MACE-MPA-0 (machine-learned potential) run on Ta3TiV2Pt2 in I4mm, tetragonal (remark: without LO-TO splitting) finished: highest zone-center phonon = 221 cm⁻¹
DFT-LDA run on PdNb2Se6 in C2/m, monoclinic, biaxial ε∥ = -1.5%, (100) plane finished: computed band gap = 0.0 eV